{"formula": "NaMnF₃", "sg": "R3m, No. 160", "case": "element: Mn", "xc": "r2SCAN+U (U by linear response)", "r2SCAN+U band gap (on-site term only, from r2SCAN linear response) [eV]": 3.66}